Relaxed structures from a DFT study of an O vacancy near the interface of nitrided SiO2 on Si0.75Ge0.25(110) strained to Si

They can include metastable forms and reference structures, such as a clean host or a free molecule. Learned potentials proposed many of the starting structures, and made any amorphous part.

A periodic cell (Ge48H8N16O135Si262, charge +2), relaxed in HSE06:
469
Lattice="10.8886 11.5491 0 -10.8886 11.5491 0 -0.7137 -0.4219 31.6983" pbc="T T T"
Si 1.347 7.796 0.537
Si 1.346 19.337 0.503
Si 2.514 5.668 0.706
Si 2.519 17.208 0.686
Si -2.927 5.524 0.939
Si -4.191 7.504 0.915
Si 6.698 7.5 0.91
Si -8.079 9.554 0.883
Si 2.812 9.56 0.901
Si -4.338 11.349 0.941
Si 6.547 11.344 0.939
Si -3.131 13.334 0.886
Si 7.752 13.328 0.88
Si -2.919 17.072 0.926
Si -2.921 9.464 1.038
Si 7.967 9.461 1.029
Si -9.645 11.362 1.001
Si 1.248 11.369 1.014
Si 1.065 3.876 1.118
Si -8.554 13.453 1.09
Si 2.348 13.453 1.086
Si 1.072 15.421 1.11
Si -4.371 15.263 1.169
Si 6.513 15.259 1.159
Ge -0.095 7.616 2.629
Ge -0.091 19.165 2.612
Si -1.58 1.788 2.724
Si -1.575 13.339 2.731
Si 3.782 17.28 2.743
Si -1.573 5.705 2.84
Si 3.784 5.733 2.755
Si -1.569 17.253 2.832
Ge -5.578 7.544 2.87
Ge 5.315 7.543 2.872
Si -6.931 9.502 2.894
Si -1.538 9.523 2.91
Si 3.963 9.504 2.908
Si -5.667 11.435 2.882
Si -0.172 11.43 2.903
Si 5.225 11.435 2.885
Si 10.712 11.427 2.891
Si -7.101 13.301 2.936
Si 3.789 13.3 2.942
Si -1.539 21.067 2.902
Si -0.303 3.764 2.962
Ge -5.787 15.302 3.024
Si -0.296 15.314 2.957
Ge 5.099 15.3 3.014
Si 2.498 5.678 4.731
Si 1.135 7.571 4.734
Si -2.944 13.36 4.69
Si 7.944 13.36 4.686
Si 2.498 17.228 4.721
Si 1.134 19.119 4.723
Si 1.143 3.762 4.805
Si -2.907 5.687 4.791
Ge -8.373 9.499 4.801
Ge 2.519 9.499 4.813
Ge 7.97 9.507 4.849
Si -4.302 11.462 4.792
Si 6.587 11.462 4.795
Si 1.145 15.311 4.805
Si 6.625 15.306 4.844
Si -2.903 17.236 4.788
Si -4.284 7.558 4.862
Si 6.606 7.556 4.865
Ge -2.918 9.508 4.854
Si -9.799 11.411 4.853
Si 1.092 11.412 4.866
Ge -8.424 13.336 4.885
Ge 2.467 13.337 4.893
Si -4.26 15.307 4.855
Ge -1.609 1.784 6.689
Si -1.566 5.696 6.716
Si 3.889 5.655 6.666
Si -0.205 7.597 6.699
Ge -1.606 13.333 6.694
Si -1.564 17.244 6.716
Si 3.887 17.206 6.658
Si -0.207 19.146 6.69
Ge -0.193 3.758 6.767
Si -5.656 7.581 6.76
Si 5.233 7.58 6.765
Si -6.989 9.507 6.763
Si -1.57 9.492 6.817
Si 3.902 9.507 6.774
Si -5.608 11.407 6.761
Si -0.23 11.393 6.779
Si 5.281 11.408 6.764
Si 10.655 11.393 6.765
Ge -6.975 13.362 6.827
Ge 3.913 13.362 6.839
Si -5.603 15.313 6.776
Ge -0.19 15.307 6.769
Si 5.284 15.314 6.763
Si -1.573 21.041 6.812
Ge 2.522 5.656 8.643
Si 1.143 7.605 8.645
Ge 2.522 17.209 8.637
Si 1.139 19.155 8.638
Si 1.155 3.707 8.728
Ge -2.934 5.671 8.671
Si -4.322 7.608 8.704
Si 6.565 7.605 8.712
Si -8.351 9.482 8.681
Si -2.924 9.496 8.736
Si 2.542 9.481 8.694
Si 7.96 9.496 8.731
Ge -9.737 11.424 8.707
Si -4.272 11.415 8.7
Ge 1.155 11.424 8.723
Si 6.613 11.416 8.705
Si -2.944 13.343 8.688
Si 7.942 13.343 8.682
Si -4.288 15.262 8.708
Si 1.158 15.258 8.732
Si 6.599 15.263 8.69
Ge -2.933 17.218 8.675
Si -8.369 13.37 8.756
Si 2.522 13.37 8.776
Si -1.584 1.787 10.612
Si -0.19 3.678 10.641
Si 3.881 5.681 10.604
Si -5.657 7.588 10.635
Si -0.163 7.625 10.62
Si 5.228 7.58 10.645
Si -7.047 9.462 10.636
Si -1.579 13.335 10.618
Si -0.184 15.225 10.648
Ge 5.228 15.278 10.641
Si 3.882 17.237 10.596
Si -0.17 19.174 10.614
Si -0.227 -0.129 10.659
Ge -1.519 5.661 10.653
Si -1.561 9.503 10.658
Si 3.843 9.46 10.652
Ge -5.665 11.407 10.666
Si -0.219 11.421 10.68
Ge 5.22 11.409 10.672
Si -7.051 13.347 10.679
Si 3.835 13.349 10.708
Ge -5.656 15.275 10.669
Ge -1.518 17.204 10.657
Si -1.57 21.049 10.653
Ge 2.488 5.66 12.538
Si -2.94 13.329 12.541
Si 7.935 13.332 12.528
Ge 2.487 17.211 12.528
Si 1.14 3.681 12.57
Ge -2.958 5.659 12.625
Si -4.34 7.594 12.576
Si 1.124 7.623 12.594
Si 6.54 7.576 12.588
Si -8.366 9.501 12.579
Ge -2.918 9.498 12.637
Si 2.531 9.501 12.602
Ge 7.943 9.487 12.623
Si -9.723 11.407 12.557
Si -4.298 11.441 12.645
Si 1.175 11.41 12.583
Si -8.371 13.323 12.611
Si -4.289 15.224 12.63
Si 1.149 15.225 12.576
Si 6.594 15.232 12.586
Ge -2.95 17.199 12.64
Si 1.119 19.169 12.582
Si 6.579 11.441 12.653
Si 2.528 13.32 12.661
Si -0.265 3.739 14.442
Ge -1.621 1.784 14.497
Ge 3.938 5.638 14.505
Si -5.628 7.631 14.521
Si -0.219 7.581 14.538
Si 5.264 7.631 14.548
Si -6.989 9.539 14.499
Si 3.906 9.541 14.529
Ge -11.115 11.354 14.492
Ge -1.589 13.326 14.501
Si 5.238 15.199 14.487
Si -0.226 15.274 14.468
Ge 3.935 17.188 14.489
Si -0.223 19.128 14.529
Si -1.565 5.665 14.561
Si -1.573 9.48 14.626
Si -5.601 11.412 14.62
Ge -0.156 11.373 14.563
Si 5.293 11.416 14.643
Si -7.022 13.291 14.552
Si 3.87 13.296 14.62
Si -5.645 15.201 14.552
Si -1.542 17.195 14.567
Si -1.611 20.999 14.605
Si 1.063 3.717 16.33
Si -8.608 13.295 16.299
Si 1.126 15.25 16.346
Si 2.482 5.562 16.367
Ge 1.28 7.602 16.41
Si 6.669 7.65 16.444
Si -4.226 7.653 16.411
Si -8.313 9.579 16.424
Si 6.532 15.223 16.41
Si 2.505 17.126 16.37
Ge 1.278 19.147 16.395
Ge -2.987 5.63 16.499
Si 2.614 9.565 16.48
Si -9.859 11.34 16.5
Ge -2.935 13.299 16.537
Si 2.443 13.342 16.519
Ge 7.928 13.314 16.536
Si -4.292 15.228 16.481
Ge -2.948 17.2 16.52
Si -2.816 9.504 16.632
Si 8.074 9.512 16.637
Si 1.134 11.392 16.576
Si -4.313 11.335 16.651
Si 6.578 11.333 16.671
Si -7.28 13.24 18.147
Si 3.889 5.612 18.194
Si -5.67 7.543 18.199
Si 5.231 7.499 18.241
Si -5.874 15.127 18.178
Si 3.916 17.173 18.188
Si -0.182 3.755 18.291
Si -1.457 5.693 18.309
Si 5.208 15.246 18.314
Si -0.133 15.324 18.287
Si -1.404 17.264 18.315
Si -0.01 7.492 18.372
Si -7.11 9.346 18.428
Si -1.512 13.411 18.439
Si 0.011 19.086 18.376
Si -1.545 1.845 18.453
Si 3.831 9.344 18.491
Si -5.873 11.402 18.492
Si -11.114 11.468 18.532
Si -0.219 11.469 18.547
Si 3.755 13.307 18.461
Si -1.398 9.382 18.587
Si 5.087 11.421 18.568
Si -1.42 20.931 18.611
O 0.912 3.96 19.527
O 0.967 15.533 19.514
O 6.327 15.543 19.522
O -8.147 8.929 19.645
O 3.192 17.422 19.648
H -2.39 1.903 19.676
O 3.21 5.8 19.677
O 5.931 7.219 19.71
O -4.936 7.467 19.668
O 2.765 8.869 19.675
O -10.022 11.777 19.744
H -2.38 13.489 19.652
O -1.819 5.913 19.929
O 0.727 11.776 19.858
N -7.758 13.303 19.891
O -5.356 14.76 19.904
O -1.795 17.471 19.931
N 0.653 7.078 19.983
O -2.257 9.044 19.964
O -5.36 12.016 20.043
N 0.658 18.7 19.998
O -2.307 20.542 19.958
O 5.644 11.939 20.083
N 3.179 12.944 20.126
Si -6.194 13.317 20.519
Si -9.117 12.651 20.742
Si 1.841 8.063 20.753
Si 1.867 19.664 20.762
Si 1.681 12.599 20.864
Si -0.601 6.32 20.954
Si -0.584 17.923 20.952
Si 1.016 3.873 21.141
Si 4.642 12.821 21.058
Si 1.082 15.479 21.132
Si 6 15.582 21.115
Si -4.964 7.127 21.239
Si 3.454 17.259 21.237
Si 3.369 5.66 21.273
Si 5.916 7.018 21.299
O 4.969 14.378 21.343
O 0.929 2.286 21.483
N -5.696 5.552 21.519
Si -2.342 8.436 21.461
O 0.923 13.908 21.491
Si -5.157 15.374 21.512
Si -2.385 19.992 21.488
O 1.11 9.244 21.595
N -5.773 16.964 21.634
O 1.174 20.862 21.633
O 2.494 4.364 21.669
O -3.455 7.304 21.712
O 2.535 15.994 21.659
N -0.224 4.863 21.823
N -0.171 16.477 21.811
O -3.471 18.81 21.755
O -3.549 3.582 21.921
N 2.781 7.134 21.934
O -1.049 7.568 21.909
O -8.516 11.684 21.895
N 2.843 18.749 21.905
O -1.068 19.143 21.919
O -5.976 13.98 22.016
O -3.656 15.061 22.017
O 5.116 8.187 22.075
O -5.711 8.3 22.082
O 2.014 11.668 22.132
O -2.636 9.757 22.355
O 8.216 9.755 22.357
O 4.725 12.178 22.532
O -2.645 12.483 22.522
O 8.236 12.472 22.501
Si 1.716 10.217 22.726
Si -9.016 10.342 22.659
Si -3.075 2.437 22.993
Si -7.044 8.147 22.982
Si 3.792 8.093 23.006
Si -2.933 14 23.034
O -7.703 9.602 23.248
O 3.081 9.518 23.251
Si -2.796 11.028 23.274
Si 8.075 11.041 23.306
Si -0.876 4.503 23.396
Si -0.787 16.122 23.377
O -1.564 14.665 23.492
O -1.699 3.096 23.569
O -10.022 10.768 23.817
O -4.372 11.137 23.85
O -1.901 5.654 23.872
O 0.642 10.406 23.887
Si 5.553 12.312 23.92
O 6.502 13.67 23.946
O -1.9 17.173 23.878
O 6.607 11.074 23.997
O -4.119 13.741 24.234
O 0.485 4.482 24.287
O 0.543 16.075 24.285
O -6.637 7.59 24.446
O 9.199 10.867 24.441
Si -5.029 12.455 24.401
O 4.253 7.561 24.463
O -1.851 10.884 24.549
O -4.124 6.866 24.739
O -4.107 18.407 24.755
Si -0.198 22.279 25.018
Si -0.341 10.616 25.116
O 4.448 12.228 25.107
Si -2.729 6.153 25.177
O -6.385 12.355 25.182
Si -2.66 17.796 25.179
Si -5.544 7.01 25.496
Si 5.358 6.998 25.517
O 0.791 6.826 25.626
O 0.885 18.396 25.605
Si 0.931 5.193 25.663
Si 0.99 16.766 25.671
O -1.735 18.994 25.732
O 4.84 5.539 25.926
O -6.049 5.568 25.946
O -1.842 7.284 25.905
O 0.032 11.953 25.939
O 0.008 20.912 25.871
O 0.072 0.474 25.95
O -0.242 9.301 26.042
O 2.409 4.659 26.059
H -3.028 5.023 26.064
O 2.44 16.189 26.072
H -2.883 16.746 26.179
Si -0.265 19.365 26.271
Si -0.373 7.718 26.377
O 4.981 10.136 26.54
O -5.831 10.23 26.513
Si 4.157 11.502 26.527
Si -6.744 11.524 26.618
O -0.228 4.753 26.701
O -0.189 16.349 26.699
Si 3.834 4.726 26.861
O -5.347 7.818 26.897
O 5.564 7.761 26.935
O -8.256 11.088 26.938
O 2.627 11.087 26.921
Si 3.865 16.26 26.871
O -6.226 14.885 27.079
O 4.698 14.886 27.083
Si -0.435 0.818 27.445
Si -0.424 12.366 27.439
O -1.91 11.718 27.59
O 8.982 11.698 27.573
O -0.454 13.951 27.648
O -0.442 2.39 27.731
Si -5.238 9.228 27.654
Si 5.629 9.199 27.67
O 4.732 12.405 27.721
O -6.15 12.44 27.768
O -3.715 9.702 27.878
O 7.153 9.689 27.884
O -0.265 19.135 27.872
O -0.268 7.483 27.968
Si -0.178 3.939 28.081
Si -0.161 15.485 28.051
O 3.574 5.362 28.325
Si 4.865 13.875 28.339
O 3.582 16.901 28.332
Si -8.99 10.748 28.382
Si 1.914 10.757 28.357
Si -6.03 13.928 28.376
O -10.273 11.698 28.49
O 0.633 11.727 28.485
O -9.356 9.202 28.621
O 1.487 9.22 28.607
Si -2.661 10.692 28.593
Si 8.217 10.68 28.573
O 1.28 4.185 28.707
O 1.296 15.672 28.692
O -1.268 4.555 29.097
O 4.81 9.229 29.091
O -6.084 9.282 29.052
O -1.248 16.095 29.078
Si 0.682 19.452 29.143
Si 0.701 7.911 29.186
O 6.212 13.85 29.224
O -4.673 13.892 29.235
O -1.529 21.308 29.238
O -1.524 9.772 29.259
O -7.254 14.314 29.32
O 3.65 14.28 29.303
Si 2.311 16.761 29.339
Si 2.318 5.245 29.361
O 1.696 18.239 29.402
O 1.762 6.742 29.466
O -7.916 11.089 29.554
O 2.975 11.067 29.552
O -3.445 11.588 29.676
O 7.468 11.572 29.684
O -2.278 2.415 30.017
O -2.267 13.961 29.995
Si -3.608 13.109 30.218
Si 7.276 13.093 30.211
Si -6.884 10.04 30.271
Si 4.003 10.023 30.275
Si -1.748 3.863 30.476
Si -1.734 15.409 30.46
N -0.092 8.057 30.72
H -8.202 12.566 30.733
H 2.697 12.551 30.734
N -0.101 19.592 30.683
Si -1.201 9.37 30.789
Si -1.205 20.912 30.766
N 2.64 4.685 30.947
Si -7.475 14.688 30.881
Si 3.429 14.672 30.855
N 2.638 16.217 30.928
O -2.798 4.826 31.23
O -5.893 10.898 31.202
O 4.989 10.891 31.206
O -2.793 16.366 31.213
O -7.764 9.095 31.251
O 3.117 9.093 31.269
O -0.497 3.539 31.416
H -5.796 7.127 31.42
H 5.086 7.119 31.421
N -8.295 13.316 31.409
N 2.614 13.304 31.409
O -0.493 15.078 31.408
O -2.595 8.964 31.464
O -0.556 10.685 31.489
O -6.029 14.91 31.534
O 4.867 14.919 31.519
O -2.591 20.507 31.459
O -0.548 22.222 31.467

A periodic cell (Ge48H8N16O135Si262, charge +1, net moment 1 μB), relaxed in HSE06:
469
Lattice="10.8886 11.5491 0 -10.8886 11.5491 0 -0.7137 -0.4219 31.6983" pbc="T T T"
Si 1.356 7.785 0.534
Si 1.344 19.33 0.496
Si 2.525 5.655 0.698
Si 2.522 17.204 0.678
Si -2.927 5.519 0.936
Si -4.192 7.498 0.917
Si 6.697 7.493 0.913
Si -8.083 9.544 0.89
Si 2.816 9.553 0.9
Si -4.334 11.34 0.946
Si 6.551 11.337 0.939
Si -3.127 13.323 0.883
Si 7.751 13.323 0.875
Si -2.923 17.063 0.928
Si -2.918 9.455 1.042
Si 7.968 9.453 1.032
Si -9.647 11.355 0.997
Si 1.248 11.361 1.009
Si 1.07 3.871 1.11
Si -8.552 13.445 1.078
Si 2.346 13.449 1.079
Si 1.074 15.419 1.109
Si -4.369 15.25 1.169
Si 6.514 15.253 1.158
Ge -0.09 7.611 2.626
Ge -0.091 19.159 2.609
Si -1.58 1.785 2.72
Si -1.574 13.334 2.728
Si 3.78 17.278 2.74
Si -1.57 5.7 2.837
Si 3.785 5.726 2.753
Si -1.57 17.248 2.832
Ge -5.58 7.541 2.871
Ge 5.313 7.539 2.872
Si -6.935 9.499 2.901
Si -1.534 9.517 2.912
Si 3.963 9.501 2.908
Si -5.667 11.429 2.885
Si -0.17 11.426 2.901
Si 5.225 11.432 2.884
Si 10.712 11.424 2.889
Si -7.102 13.295 2.931
Si 3.787 13.296 2.938
Si -1.537 21.063 2.903
Si -0.3 3.76 2.955
Ge -5.786 15.295 3.023
Si -0.295 15.309 2.957
Ge 5.098 15.298 3.011
Si 2.499 5.675 4.728
Si 1.135 7.567 4.733
Si -2.942 13.357 4.689
Si 7.944 13.359 4.682
Si 2.498 17.226 4.72
Si 1.131 19.116 4.722
Si 1.143 3.759 4.802
Si -2.906 5.685 4.787
Ge -8.375 9.497 4.806
Ge 2.518 9.496 4.812
Ge 7.97 9.505 4.848
Si -4.303 11.459 4.794
Si 6.587 11.461 4.793
Si 1.145 15.309 4.805
Si 6.624 15.305 4.841
Si -2.903 17.232 4.788
Si -4.284 7.556 4.861
Si 6.606 7.553 4.864
Ge -2.918 9.506 4.854
Si -9.801 11.409 4.851
Si 1.092 11.409 4.864
Ge -8.424 13.333 4.881
Ge 2.467 13.334 4.891
Si -4.261 15.303 4.852
Ge -1.611 1.785 6.686
Si -1.567 5.696 6.714
Si 3.888 5.654 6.663
Si -0.206 7.596 6.697
Ge -1.607 13.333 6.693
Si -1.565 17.243 6.716
Si 3.886 17.206 6.657
Si -0.208 19.146 6.689
Ge -0.194 3.758 6.763
Si -5.657 7.581 6.759
Si 5.233 7.579 6.763
Si -6.989 9.507 6.765
Si -1.571 9.492 6.818
Si 3.902 9.507 6.772
Si -5.608 11.407 6.762
Si -0.23 11.392 6.777
Si 5.281 11.408 6.763
Si 10.654 11.393 6.763
Ge -6.975 13.361 6.823
Ge 3.912 13.362 6.837
Si -5.602 15.312 6.773
Ge -0.19 15.307 6.769
Si 5.283 15.314 6.761
Si -1.574 21.04 6.811
Ge 2.52 5.658 8.639
Si 1.141 7.607 8.644
Ge 2.521 17.211 8.636
Si 1.138 19.157 8.638
Si 1.153 3.709 8.725
Ge -2.935 5.673 8.67
Si -4.324 7.61 8.704
Si 6.564 7.607 8.709
Si -8.352 9.484 8.682
Si -2.925 9.499 8.737
Si 2.54 9.483 8.692
Si 7.959 9.498 8.73
Ge -9.739 11.426 8.704
Si -4.273 11.417 8.702
Ge 1.153 11.426 8.722
Si 6.612 11.418 8.703
Si -2.945 13.344 8.688
Si 7.94 13.346 8.679
Si -4.289 15.264 8.705
Si 1.157 15.259 8.732
Si 6.597 15.265 8.689
Ge -2.933 17.22 8.674
Si -8.37 13.372 8.751
Si 2.521 13.372 8.775
Si -1.587 1.791 10.609
Si -0.192 3.683 10.638
Si 3.878 5.686 10.6
Si -5.659 7.593 10.635
Si -0.166 7.63 10.62
Si 5.226 7.584 10.639
Si -7.049 9.467 10.638
Si 3.841 9.464 10.65
Si -1.581 13.34 10.618
Si -0.185 15.229 10.649
Ge 5.225 15.283 10.64
Si 3.88 17.241 10.596
Si -0.17 19.178 10.614
Si -0.228 -0.125 10.656
Ge -1.522 5.666 10.652
Si -1.564 9.507 10.66
Ge -5.667 11.412 10.668
Si -0.221 11.425 10.679
Ge 5.218 11.412 10.671
Si -7.053 13.352 10.674
Si 3.832 13.353 10.708
Ge -5.657 15.28 10.664
Ge -1.519 17.209 10.658
Si -1.571 21.054 10.651
Ge 2.485 5.668 12.533
Si -2.942 13.336 12.541
Si 7.933 13.338 12.526
Ge 2.486 17.218 12.53
Si 1.138 3.688 12.567
Ge -2.961 5.667 12.624
Si -4.344 7.602 12.576
Si 1.12 7.631 12.594
Si 6.538 7.582 12.581
Si -8.367 9.508 12.581
Ge -2.922 9.505 12.641
Si 2.528 9.508 12.599
Ge 7.941 9.493 12.62
Si -9.725 11.415 12.554
Si -4.301 11.448 12.649
Si 1.172 11.417 12.582
Si -8.372 13.331 12.605
Si -4.291 15.232 12.623
Si 1.147 15.232 12.578
Si 6.59 15.239 12.586
Ge -2.95 17.206 12.64
Si 1.118 19.176 12.584
Si 6.577 11.448 12.652
Si 2.525 13.326 12.661
Si -0.269 3.751 14.438
Ge -1.622 1.793 14.494
Ge 3.935 5.648 14.497
Si -5.631 7.641 14.523
Si -0.225 7.592 14.539
Si 5.262 7.641 14.537
Si -6.992 9.55 14.502
Si 3.901 9.551 14.524
Ge -11.117 11.362 14.487
Si -7.023 13.302 14.544
Ge -1.594 13.335 14.504
Si -5.645 15.212 14.541
Si 5.234 15.208 14.486
Si -0.229 15.283 14.47
Ge 3.932 17.198 14.491
Si -0.222 19.137 14.533
Si -1.57 5.675 14.559
Si -1.58 9.49 14.634
Si -5.602 11.423 14.626
Ge -0.161 11.383 14.562
Si 5.29 11.425 14.641
Si 3.867 13.305 14.621
Si -1.542 17.205 14.569
Si -1.611 21.007 14.602
Si 1.061 3.731 16.324
Si -8.614 13.308 16.285
Si 2.48 5.579 16.36
Ge 1.272 7.615 16.412
Si -4.231 7.667 16.412
Si 6.668 7.665 16.429
Si -8.31 9.591 16.431
Si 6.529 15.237 16.408
Si 1.121 15.261 16.351
Si 2.503 17.136 16.374
Ge 1.278 19.158 16.402
Ge -2.99 5.645 16.499
Si 2.604 9.579 16.471
Si -9.859 11.351 16.491
Ge -2.938 13.311 16.54
Ge 7.923 13.327 16.53
Si 2.437 13.351 16.52
Si -4.294 15.241 16.467
Ge -2.95 17.213 16.52
Si -2.821 9.519 16.645
Si 8.077 9.522 16.635
Si 1.123 11.404 16.576
Si -4.32 11.349 16.663
Si 6.578 11.342 16.669
Si -7.289 13.259 18.128
Si 3.896 5.629 18.177
Si 5.227 7.525 18.222
Si -5.672 7.558 18.205
Si -5.871 15.141 18.164
Si 3.914 17.187 18.192
Si -0.185 3.772 18.284
Si -1.457 5.71 18.307
Si -0.139 15.334 18.294
Si 5.206 15.26 18.314
Si -1.407 17.276 18.32
Si -1.549 1.861 18.443
Si -0.013 7.512 18.379
Si -7.108 9.364 18.442
Si -1.52 13.423 18.447
Si 0.015 19.091 18.388
Si 3.818 9.362 18.482
Si -5.882 11.433 18.509
Si -11.119 11.484 18.52
Si 3.753 13.321 18.459
Si -1.409 9.393 18.61
Si 5.083 11.433 18.563
Si -0.228 11.48 18.552
Si -1.411 20.942 18.609
O 0.903 3.987 19.518
O 0.963 15.545 19.517
O 6.326 15.55 19.521
O -8.154 8.931 19.643
H -2.395 1.917 19.665
O 3.206 5.828 19.652
O 5.954 7.278 19.68
O -4.928 7.465 19.664
O 2.748 8.896 19.661
O -10.037 11.8 19.732
H -2.389 13.501 19.657
O 3.192 17.43 19.651
O 0.734 11.787 19.848
O -5.336 14.79 19.845
O -1.817 5.923 19.925
N -7.78 13.33 19.858
O -1.798 17.487 19.932
N 0.649 7.1 19.988
O -2.255 9.053 19.987
O -5.386 12.074 20.041
N 0.658 18.7 20.007
O -2.29 20.569 19.962
O 5.643 11.95 20.076
N 3.18 12.953 20.12
Si -6.224 13.381 20.516
Si -9.124 12.673 20.728
Si 1.839 8.088 20.756
Si 1.866 19.672 20.772
Si 1.68 12.61 20.861
Si -0.607 6.336 20.959
Si -0.588 17.923 20.965
Si 1.016 3.899 21.135
Si 4.641 12.829 21.056
Si 1.071 15.49 21.139
Si 5.997 15.591 21.116
Si 3.379 5.69 21.25
Si -4.957 7.134 21.24
Si 3.451 17.27 21.244
Si 5.928 7.053 21.268
O 4.964 14.388 21.339
O 0.928 2.311 21.471
N -5.697 5.558 21.518
Si -2.345 8.456 21.499
O 0.923 13.916 21.487
Si -5.144 15.425 21.472
Si -2.372 20.008 21.49
O 1.119 9.264 21.611
N -5.758 17.018 21.584
O 1.172 20.874 21.631
O 2.484 4.411 21.651
O -3.448 7.299 21.711
O 2.526 16.008 21.662
O -3.46 18.828 21.735
N -0.232 4.876 21.821
N -0.191 16.47 21.816
O -3.553 3.585 21.918
N 2.8 7.165 21.916
O -1.048 7.574 21.92
O -8.535 11.697 21.873
O -6.102 14.157 21.948
N 2.847 18.759 21.912
O -1.06 19.154 21.924
O -3.67 15.028 21.968
O 5.138 8.223 22.052
O -5.709 8.307 22.07
O 2.023 11.685 22.126
O -2.63 9.747 22.402
O 8.226 9.766 22.362
O 4.731 12.186 22.528
O 8.235 12.478 22.503
O -2.65 12.436 22.552
Si 1.748 10.235 22.735
Si -9.013 10.359 22.653
Si -3.076 2.444 22.994
Si 3.819 8.114 22.985
Si -7.032 8.165 22.986
Si -3.031 13.944 23.065
O 3.131 9.549 23.222
O -7.705 9.613 23.237
Si 8.081 11.05 23.314
Si -0.874 4.508 23.396
Si -2.832 11.006 23.365
Si -0.842 16.077 23.372
O -1.646 14.655 23.487
O -1.701 3.102 23.566
O -10.026 10.775 23.81
O -1.895 5.656 23.885
O 0.741 10.409 23.945
Si 5.554 12.316 23.921
O 6.5 13.676 23.948
O -1.907 17.182 23.87
O -4.319 11.047 24.02
O 6.61 11.081 24
Si -5.287 12.372 24.025
O -4.224 13.67 24.161
O 0.491 4.473 24.278
O 0.496 16.023 24.282
O -6.617 7.613 24.45
O 4.263 7.568 24.441
O 9.202 10.879 24.45
O -1.775 10.837 24.557
O -4.117 6.858 24.758
O -4.113 18.404 24.752
Si -0.191 22.273 25.019
Si -0.294 10.605 25.136
O 4.447 12.228 25.105
Si -2.715 6.161 25.194
O -6.429 12.28 25.189
Si -2.67 17.782 25.175
Si -5.541 7.011 25.508
Si 5.351 6.991 25.508
O 0.811 6.801 25.633
O 0.863 18.364 25.582
Si 0.94 5.168 25.66
Si 0.961 16.732 25.651
O -1.751 18.98 25.745
O 0.005 20.891 25.85
O 4.821 5.539 25.917
O -6.08 5.563 25.913
O -1.817 7.292 25.91
O 0.08 0.456 25.965
O 0.066 11.942 25.972
O 2.409 4.621 26.064
H -3.003 5.035 26.089
O -0.176 9.287 26.068
O 2.416 16.161 26.057
H -2.896 16.729 26.17
Si -0.27 19.346 26.258
Si -0.341 7.709 26.382
O 4.981 10.136 26.537
Si 4.157 11.502 26.527
O -5.894 10.15 26.565
Si -6.724 11.509 26.585
O -0.226 4.726 26.692
O -0.204 16.332 26.703
Si 3.845 16.254 26.847
Si 3.84 4.698 26.856
O -5.333 7.764 26.936
O 5.555 7.758 26.927
O 2.631 11.086 26.934
O -8.254 11.092 26.957
O -6.212 14.873 27.084
O 4.69 14.886 27.072
Si -0.419 0.801 27.461
Si -0.423 12.351 27.457
O -1.901 11.695 27.607
O 8.988 11.693 27.582
O -0.43 2.374 27.75
Si -5.252 9.191 27.68
Si 5.627 9.193 27.662
O 4.74 12.406 27.717
O -0.46 13.935 27.673
O -6.146 12.395 27.791
O -3.728 9.674 27.904
O 7.15 9.685 27.879
O -0.253 19.125 27.862
O -0.24 7.456 27.974
Si -0.176 3.928 28.079
Si -0.173 15.472 28.055
O 3.573 5.352 28.316
Si 4.867 13.879 28.329
O 3.564 16.893 28.311
Si -8.971 10.742 28.381
Si 1.916 10.755 28.367
Si -6.022 13.886 28.357
O -10.271 11.676 28.513
O 0.636 11.72 28.514
O -9.35 9.194 28.627
O 1.5 9.214 28.624
Si -2.667 10.669 28.592
Si 8.214 10.674 28.57
O 1.273 4.191 28.717
O 1.284 15.665 28.7
O -1.277 4.544 29.087
O -6.072 9.225 29.103
O 4.813 9.224 29.089
O -1.259 16.089 29.081
Si 0.688 19.448 29.135
Si 0.718 7.9 29.192
O -4.669 13.875 29.24
O 6.215 13.855 29.216
O -1.54 21.295 29.24
O -1.527 9.745 29.26
O -7.24 14.299 29.312
O 3.654 14.277 29.299
Si 2.305 16.755 29.331
Si 2.329 5.238 29.358
O 1.694 18.231 29.412
O 1.786 6.74 29.49
O -7.915 11.063 29.58
O 2.983 11.066 29.559
O -3.431 11.566 29.694
O 7.461 11.567 29.681
O -2.277 2.406 30.027
O -2.264 13.948 30.013
Si -3.607 13.092 30.211
Si 7.272 13.089 30.203
Si -6.879 10.016 30.285
Si 4.009 10.016 30.273
Si -1.749 3.86 30.47
Si -1.74 15.403 30.462
N -0.085 8.044 30.724
H -8.191 12.547 30.731
H 2.705 12.545 30.734
N -0.101 19.585 30.68
Si -1.199 9.354 30.786
Si 3.43 14.668 30.85
Si -1.207 20.901 30.765
N 2.651 4.67 30.944
Si -7.464 14.67 30.866
N 2.641 16.213 30.923
O -2.802 4.822 31.226
O -5.896 10.886 31.219
O 4.996 10.883 31.207
O -2.798 16.361 31.217
O -7.756 9.075 31.278
O 3.127 9.088 31.273
O -0.498 3.546 31.413
H -5.796 7.12 31.423
H 5.087 7.115 31.423
N -8.291 13.303 31.401
N 2.616 13.3 31.406
O -0.497 15.086 31.413
O -2.586 8.943 31.476
O -0.556 10.67 31.489
O -6.026 14.894 31.538
O 4.868 14.914 31.518
O -2.59 20.491 31.464
O -0.557 22.212 31.471
